Computed values

crystal; symmetry; system; functional; result
Cu2IrHf3; P-3m1; -; DFT-r2SCAN; "volume-normalized absorption cross section of a small nanosphere in water (400–700 nm) 21 μm²/μm³; volume-normalized absorption cross section of a small nanosphere in water (700–1350 nm) 4.2 μm²/μm³"
IrSrF6; R-3; 193Ir Mössbauer spectrum; DFT-r2SCAN; Ir Mössbauer isomer shift with respect to iridium metal -1.72 mm/s
Sn2RhY2; C2/m; -; DFT-r2SCAN; elastic constant C46 2.5 GPa
Fe4La2Ra2O11; Cmmm; -; r²SCAN+U; "convex hull distance ΔE_hull 0.0 meV/atom; mass density 7.41 g/cm^3; spin-orbit-corrected formation energy per atom -2.580 eV per atom"
GaAg2SbS4; Pmn21; -; DFT-r2SCAN; "mean net atomic charge of Ag from Bader analysis 0.45 e; mean net atomic charge of Ga from Bader analysis 1.30 e; mean net atomic charge of Sb from Bader analysis 1.27 e; mean net atomic charge of S from Bader analysis -0.87 e"
Tl2CuBr3Cl; Immm; -; DFT-HSE06; calculated Eg (direct) 0.78 eV
TiRhIr; P63/mmc; -; DFT-r2SCAN; "elastic constant C11 419 GPa; elastic constant C12 229 GPa; elastic constant C13 143 GPa; elastic constant C33 479 GPa; elastic constant C44 71.8 GPa"
Fr2TlYCl6; Fm-3m; -; DFT-HSE06; "calculated Eg (direct) 5.04 eV; calculated band-gap energy (incl. SOC) 4.77 eV; calculated minimum direct band gap with spin-orbit coupling 4.77 eV"
AlPt5Sc2; Pbam; -; DFT-r2SCAN; "mean net atomic charge of Sc from Bader analysis 1.71 e; mean net atomic charge of Pt from Bader analysis -1.10 e; mean net atomic charge of Al from Bader analysis 2.07 e"
Pd2RhCoLa8; P2/m; -; DFT-r2SCAN; ΔEf -0.38 eV per atom
Ga2TlF9; P321; -; DFT-r2SCAN; "density-of-states mass of conduction electrons 0.65 mₑ; effective conduction band density of states (300 K) 1.3e+19 cm^-3; E_CB2 − E_CB1 4.20 eV; effective mass of a hole (m*h) 12 mₑ; mdh* 21 mₑ; Nv at 300 K 2.4e+21 cm^-3"
Pt2SbTe2; P63/mmc; -; r²SCAN+rVV10; ρλ along the worst axis 24.8 ×10⁻¹⁶ Ω m²